Calculated properties

Formula & Space group & Case & Theory & Lowest optical phonon at the zone centre (negative if imaginary) [cm⁻¹] \\
\hline
MgCdZn$_{2}$Te$_{4}$ (magnesium cadmium zinc telluride) & Pm, No. 6 & - & PET-MAD-S 1.6+D3(BJ) (machine-learned potential) & 37.68 \\
CdSeTe$_{3}$Zn$_{3}$ & P3m1, No. 156 & P = 4.5 GPa & MACE-MPA-0 (machine-learned potential) & 19.88 \\